Crystal  System  Theory  Remark  Result
β-Si3N4(0001) with NH2 at 6.0 × 10¹⁴ cm⁻² and NH at 6.0 × 10¹⁴ cm⁻²  reaction N-SiH2I* + N → N-SiHI* + NH (hydrogen abstraction by a radical; following N-H* + SiH2I2 → N-SiH2I* + HI; the grafted Si is bonded to one NH of the surface), lateral cell size 1.50 nm²  rev-vdW-DF2//r²SCAN+rVV10  not checked against measurements  reaction energy from separated reactants to separated products 0.09 eV; ΔE_rxn from separated reactants to products still adsorbed on the surface -0.14 eV; desorption energy of the gas-phase product 0.22 eV
the reaction Mo(NH)(CO)4* → Mo(CO)4* + NH* on Mo/N-terminated β-Mo2N(001)  -  RPBE//rev-vdW-DF2  this method puts whole depositions too far uphill; a bond is so stretched that an adsorbate may be little more than its pieces; a ligand is bound by another atom than usual  ΔE of reaction with adsorbates at infinite separation 0.11 eV
the reaction CH3CCH* → CH2CCH* + H* on Si-terminated TaSi2(10-12)  -  RPBE//rev-vdW-DF2  not checked against measurements; the surface itself rearranges  ΔE of reaction with adsorbates at infinite separation 0.45 eV
otherwise H-covered Ge(111)  reaction Br* + H* → HBr(g) (recombinative desorption) at two neighbouring top atoms (Ge-Br and Ge-H), 1.25 nm² cell  rev-vdW-DF2//r²SCAN+rVV10  not checked against measurements  ΔE_rxn (separated products) 2.13 eV
the reaction CH3C(CH2)CHC(CH2)CH2* → CH3C(CH)CHC(CH2)CH2* + H* on Ru(10-15)  -  r²SCAN+rVV10//rev-vdW-DF2  not checked against measurements  ΔE of reaction with adsorbates at infinite separation 0.15 eV
*CH3C(O)NCH2 + *O → *CH3C(O)NCH + *OH on Ir(111)  -  RPBE//rev-vdW-DF2  not checked against measurements  ΔE of reaction with adsorbates at infinite separation 0.45 eV
C–H bond scission of adsorbed CH to C* and H* on Rh(211)  -  rev-vdW-DF2  not checked against measurements  ΔE of reaction with adsorbates at infinite separation -0.16 eV
elementary step N2H4* → NH2NH* + H* at the Hf/N-terminated (100) surface of HfN  -  RPBE//rev-vdW-DF2  not checked against measurements; the program warned about an electronic state  ΔE of reaction with adsorbates at infinite separation -0.90 eV
H-loss step CH2OH* → HCHO* + H* on the ScSi(010) slab (Sc/Si-terminated, bulk cell edges c < a < b)  -  rev-vdW-DF2  not checked against measurements  ΔE of reaction with adsorbates at infinite separation -0.77 eV
reaction Al(CH3CH(CH2)CH3)(CH3CH(CH3)O)* → Al(CH3CH(CH3)O)* + CH3CH(CH2)CH3* on Al-terminated γ-TiAl(110)  -  rev-vdW-DF2  this method puts whole depositions too far uphill  ΔE of reaction with adsorbates at infinite separation 0.91 eV
glassy Al2O3  reaction Al-O + NH3 → Al-NH2 + H-O of one molecule with one Al-O bond, lowest obtained in a survey of bonds of the same type  PBE0-D3(BJ) on r²SCAN+rVV10 geometries  the same calculation in r2SCAN+rVV10 missed its lab check on reaction energies; a learned potential made the glass; the search is unsure in glasses with a metal; the attacked bond doesn't fully break  energy change on reaction, starting from the free gas and the gas-free glass (negative when favoured) -0.45 eV
amorphous SiCN:H with a hydrogen content of 21 at.% (simulation cell Si46N32C26H28)  reaction Si-H + HF → Si-F + H2 of one molecule with one Si-H bond, at one 1.49 Å bond picked as typical, with the attacked Si bonded to H at 1.49, N at 1.80, C at 1.88 and C at 1.96 Å, and the leaving H to 1 Si  r²SCAN+rVV10  this method missed its lab check on reaction energies; the glass is a bond-switching model; this glass's gap and easiest reactions may be those of defects  energy of reaction (referenced to the free gas and pristine glass, with the byproduct desorbed to the gas phase, negative when favorable) -1.54 eV